{"compound": "NaBiSe2(0 0 1) surface", "space_group": "Fd-3m", "system": "6.0 Å thick film", "method": "DFT-PBE", "mean distance to the nearest neighbour [Å]": 2.811, "distance between the film's outermost nuclei [Å]": 3.296, "shortest distance between two atoms [Å]": 2.713}
{"compound": "W2S2SeTe", "space_group": "P3m1", "system": "Mo substituting for W (next to 3 S and 3 Te), 1 in 8", "method": "HSE06@PBE", "calculated widest gap near the Fermi level [eV]": 1.082, "calculated gap between filled and empty levels [eV]": 1.082}